First-principles data

LiBe2P2 (P-3m1) by DFT-r2SCAN => total magnetic moment per atom 0.00 μ_B/atom
Sr10V6O25 (P-6) by DFT-r2SCAN => total magnetic moment per atom 0.00 μ_B/atom
ThCr2Si2-type LaIr2Si2 by r2SCAN+rVV10 => total magnetic moment per atom 0.00 μ_B/atom
CsAuS (Cmcm) by vdW-DF-cx => total magnetic moment per atom 0.00 μ_B/atom
SiOSe (Cmc21) by r2SCAN+rVV10 => total magnetic moment per atom 0.00 μ_B/atom
Ba5H2O2I4 (P-4) by r2SCAN+rVV10 => total magnetic moment per atom 0.00 μ_B/atom
Zn(OH)2 (P-3m1) by rev-vdW-DF2 => total magnetic moment per atom 0.00 μ_B/atom
CsAgZnTe2 (I-4m2) by r2SCAN+rVV10 => total magnetic moment per atom 0.00 μ_B/atom
HoTaO4 (P2/c) by DFT-r2SCAN (remark: 4f moments left out) => total magnetic moment per atom 0.00 μ_B/atom
TaBr2F (C2/m) by rev-vdW-DF2 => total magnetic moment per atom 0.00 μ_B/atom
K2Nb4O11 (Cm) by DFT-r2SCAN => total magnetic moment per atom 0.00 μ_B/atom
Li2CaSi2 (I4/mmm) by DFT-r2SCAN => total magnetic moment per atom 0.00 μ_B/atom
Cs2LiYF6 (Fm-3m) by DFT-r2SCAN => total magnetic moment per atom 0.00 μ_B/atom
ordered Hf0.5Ti0.5B2 (P6/mmm) by DFT-r2SCAN => total magnetic moment per atom 0.00 μ_B/atom
LaI3 (Cmcm) by r2SCAN+D4 => total magnetic moment per atom 0.00 μ_B/atom
NaAcCu2Sb2 (P-3m1) by DFT-r2SCAN => total magnetic moment per atom 0.00 μ_B/atom
InNbO3 (R-3) by vdW-DF-cx => total magnetic moment per atom 0.00 μ_B/atom
YBO2Se (Cmc21) by DFT-r2SCAN => total magnetic moment per atom 0.00 μ_B/atom
CaZn2Ga2 (I4/mmm) by DFT-r2SCAN => total magnetic moment per atom 0.00 μ_B/atom
Ag3VO4 (R3c) by DFT-r2SCAN => total magnetic moment per atom 0.00 μ_B/atom
Cd2ZnTeO6 (P-1) by r2SCAN+rVV10 => total magnetic moment per atom 0.00 μ_B/atom
ordered Cs0.5Rb0.25K0.25O (P-6m2) by DFT-r2SCAN => total magnetic moment per atom 0.00 μ_B/atom
InSnO2 (I4/mmm) by DFT-r2SCAN => total magnetic moment per atom 0.00 μ_B/atom
KSb2 (C2/m) by r2SCAN+rVV10 => total magnetic moment per atom 0.00 μ_B/atom